First-principles data

According to DFT-PBEsol, a (10-11) slab of NiFe (space group #166) (thickness t = 4.3 Å) has a nearest-neighbor distance averaged over all atoms of 2.385 Å, a z_max − z_min of the slab's atomic positions of 3.367 Å and a minimum interatomic distance of 2.383 Å. At the DFT (r2SCAN) level, the (11-20) surface of ScAlN2 (space group P3m1) (10.0 Å film) shows a nearest-neighbor distance averaged over all atoms of 1.904 Å, a z_max − z_min of the slab's atomic positions of 8.605 Å and a minimum interatomic distance of 1.806 Å. According to DFT-PBEsol, a (0001) slab of alpha-quartz germanium(IV) oxide (space group #154) (thickness t = 7.6 Å) has a nearest-neighbor distance averaged over all atoms of 1.774 Å, a z_max − z_min of the slab's atomic positions of 5.567 Å and a minimum interatomic distance of 1.747 Å. At the DFT-PBE level, a (10-10) slab of anti-CdI2-type dititanium monoxide (thickness t = 7.7 Å) shows a nearest-neighbor distance averaged over all atoms of 2.063 Å, a z_max − z_min of the slab's atomic positions of 6.436 Å and a minimum interatomic distance of 1.999 Å. According to DFT-PBEsol, a (10-10) slab of RuNi (space group #166) (thickness t = 6.0 Å) has a nearest-neighbor distance averaged over all atoms of 2.469 Å, a z_max − z_min of the slab's atomic positions of 5.016 Å and a minimum interatomic distance of 2.406 Å. According to DFT-PBEsol, the (100) surface of Si3C2Ge (space group Imm2) (6.4 Å film) has a nearest-neighbor distance averaged over all atoms of 1.927 Å, a z_max − z_min of the slab's atomic positions of 6.021 Å and a minimum interatomic distance of 1.805 Å. At the DFT-PBEsol level, the (100) surface of TaAs2 (space group C2/m) (8.1 Å film) shows a nearest-neighbor distance averaged over all atoms of 2.606 Å, a z_max − z_min of the slab's atomic positions of 6.602 Å and a minimum interatomic distance of 2.551 Å. According to DFT-PBEsol, a (0001) slab of yttrium sesquioxide (space group #167) (thickness t = 5.0 Å) has a nearest-neighbor distance averaged over all atoms of 2.096 Å, a z_max − z_min of the slab's atomic positions of 3.697 Å and a minimum interatomic distance of 2.057 Å.